Computed values

| Formula | Case | Method | Remark | Stable charge with the Fermi level at the VBM of amorphous InGaZnO4 [e] | Stable charge with the Fermi level at the CBM of amorphous InGaZnO4 [e] |
|---|---|---|---|---|---|
| In on Al's site near the interface of amorphous Al2O3 on amorphous InGaZnO4 | 0.2 Å into the amorphous InGaZnO4 from interface 1, at a site bonded to 5 O | HISS | one site in one model; shallow levels aren't counted | 2 | 0.00 |
| near-interfacial O_i defect in an a-SiO2/a-InGaZnO4 stack | within amorphous SiO2, 1.6 Å off interface 2, attached to 2 O in charge state q = +2, to 2 Si in charge state q = -2 | HISS | one site in one model; shallow levels aren't counted; the defect moves or rebonds away from this site; its depth differs with its charge | 1 | -2 |